First-principles data

r2SCAN+rVV10 run on rhombohedral Pb3Bi2Te2S4 in R-3m finished: E_form = -0.52 eV/atom
DFT-r2SCAN run on monoclinic ordered AgIn0.5Ga0.5O2 in P2/m finished: E_form = -1.30 eV/atom
DFT-r2SCAN run on Sc3Co7B2 in R-3m finished: E_form = -0.34 eV/atom
r2SCAN+rVV10 run on rhombohedral DyBiTe3 in R3m finished: E_form = -0.95 eV/atom
DFT-r2SCAN run on CsBi4Se7 in C2/m finished: E_form = -0.58 eV/atom
DFT-r2SCAN run on orthorhombic Pd5Al6 in Immm finished: E_form = -0.83 eV/atom
r2SCAN+rVV10 run on triclinic (NO2)8Rh(AsF6)7F6 in P-1 finished: E_form = -1.64 eV/atom
r2SCANh run on In5SnSb3Te in P1 finished: E_form = -0.27 eV/atom
DFT-r2SCAN run on α-Fe finished: E_form = 0.00 eV/atom
r2SCAN+rVV10 run on rhombohedral La3YO6 in R-3 finished: E_form = -3.77 eV/atom
DFT-r2SCAN run on MgNi in Pm-3m finished: E_form = -0.09 eV/atom
r2SCANh run on Sr15In16GeO40 in P1 finished: E_form = -2.29 eV/atom
r2SCAN+rVV10 run on spinel ZnIn2O4 finished: E_form = -1.81 eV/atom
DFT-r2SCAN run on orthorhombic Bi31CrO32Se16 in Cmm2 finished: E_form = -1.06 eV/atom
DFT-r2SCAN run on Mg2GeSiN4 in I-4 finished: E_form = -1.02 eV/atom
DFT-r2SCAN run on bct Fe3B finished: E_form = -0.15 eV/atom
DFT-r2SCAN run on Th3Mn2Ge7 in Cmmm finished: E_form = -0.52 eV/atom
r2SCAN+rVV10 run on trigonal Cu5S4 in P-3m1 finished: E_form = -0.23 eV/atom
DFT-r2SCAN run on FeHf14ZrO32 in P1 finished: E_form = -3.62 eV/atom
r2SCAN+rVV10 run on aragonite-type SrCO3 finished: E_form = -2.51 eV/atom [expt.: formation enthalpy -1168 kJ/mol (298 K)]
DFT-HSE06 run on ZnSiO3 ilmenite finished: E_form = -2.26 eV/atom [expt.: ZnSiO3 (phase not stated): formation enthalpy -1260 kJ/mol (298 K)]
r2SCAN+U run on tetragonal RbCrF4 in P4/mbm finished: E_form = -3.11 eV/atom
r2SCAN+rVV10 run on CuGaSnS4 in P4122 finished: E_form = -0.60 eV/atom
DFT-r2SCAN run on Ca2Ir in Fm-3m finished: E_form = -0.23 eV/atom